Computed values

B2Al2PAs3 [Cm, #8] by SevenNet-0 (machine-learned potential) => formation energy -0.09 eV/atom
Lu2RhNi3 intermetallic [R-3m, #166] by DFT (PBEsol) => formation energy -0.58 eV/atom